{"formula": "amorphous indium gallium zinc oxide with an atomic ratio of In:Ga:Zn = 10:1:1", "case": "In atom (bonded to 6 O at 2.06 to 2.51 Å), defect-free, quenched sample 6", "xc": "HSE06 on r²SCAN geometries", "remark": "such values missed their lab check, which had only other elements; a learned potential made the glass", "¹¹⁵In NMR quadrupolar coupling parameter C_Q [MHz]": -361}
{"formula": "low-density a-InGaZnO4 (ρ = 4.75 g/cm³)", "case": "In atom (neighbours O at 2.07, 2.10, 2.17, 2.17 and 2.41 Å; nearest metal Zn at 3.06 Å; 2.32 Å from the defect) at an O vacancy (charge +2; the missing O was bonded to 2 In and 1 Ga; nearest metals Ga at 2.1 Å, In at 2.3 Å, In at 3.2 Å, In at 3.2 Å and Zn at 4.0 Å)", "xc": "HSE06 on r²SCAN geometries", "remark": "such values missed their lab check, which had only other elements; a learned potential made the glass; includes a lasting rearrangement of the glass", "¹¹⁵In NMR quadrupolar coupling parameter C_Q [MHz]": 272, "electric field gradient asymmetry parameter": 0.44}